Sb3AsS3 (P21/m) by WC (remark: doubtful: it includes the strain energy of another functional's geometry) => formation energy -0.2 eV per atom
GaIn4AsSb4 (R3m), +1.5% uniaxial strain along [0001] by r2SCAN => density of states within about 0.2 eV of the Fermi level 0.057 states/eV per atom, energy relative to the unstrained cell 1.769 meV/atom, uniaxial stress, positive in tension 1.175 GPa
SnHfS2Se2 (C2/m, #12) by HSE06+D3(BJ) => calculated band gap 0.5 eV
intermetallic TaMnCoAl (F-43m, #216), +0.8% (110) biaxial strain by HSE06 => calculated band gap 1.4 eV